| Formula | Symmetry | Case | Method | Result |
|---|---|---|---|---|
| CaGeO3 | C2/c | - | r2SCAN meta-GGA | closest Ge–O contact distance 1.71 Å; closest Ca–O contact distance 2.25 Å |
| La3O3S | R-3 | T = 300 K | r2SCAN meta-GGA | grain-interior phonon thermal conductivity parallel to a at 100 nm grain size 5.4 W/m-K; lattice thermal conductivity along the b axis within a single 100 nm grain 5.4 W/m-K; phonon thermal conductivity in the c direction inside one 100 nm grain 2.8 W/m-K |